Calculated properties

Q: What does HSE06 give for Mg(XeF2)2(AsF6)2 in Pbam?
A: The calculated least direct gap is 5.19 eV, the calculated band gap with spin-orbit coupling is 4.97 eV and the calculated least direct gap with spin-orbit coupling is 4.97 eV.

Q: What does HSE06 give for trigonal Sr3Al2MoO9 in P-3m1?
A: The calculated least direct gap is 2.73 eV and the calculated band gap with spin-orbit coupling is 2.62 eV.

Task: estimate the r2SCAN+U result for RaSrMnAmO6 in F-43m.
Answer: calculated least direct gap 0.62 eV and calculated band gap with spin-orbit coupling 0.46 eV

Q: What does HSE06 give for Eu2Re6S11 in R-3c?
A: The calculated least direct gap is 2.18 eV and the calculated band gap with spin-orbit coupling is 1.76 eV.

Task: estimate the GW (G₀W₀@r2SCAN) result for Ba2CrSbO6 in Fm-3m.
Answer: calculated least direct gap 2.66 eV, calculated band gap with spin-orbit coupling 2.65 eV, quasiparticle weight at valence top 0.72 and quasiparticle weight at conduction bottom 0.76

Q: What does HSE06 give for cubic perovskite LaCrO3?
A: The calculated least direct gap is 4.45 eV.
Experiment gives LaCrO3 (orthorhombic, Pnma) an optical gap of 3.4 eV (optical measurement).

Q: What does HSE06 give for Na2ZrSeS2 in C2/m?
A: The calculated least direct gap is 2.77 eV and the calculated band gap with spin-orbit coupling is 2.47 eV.

Task: estimate the HSE06 result for monoclinic PbSbS2Cl in P2_1/m.
Answer: calculated least direct gap 2.17 eV, calculated band gap with spin-orbit coupling 1.92 eV and calculated least direct gap with spin-orbit coupling 2.07 eV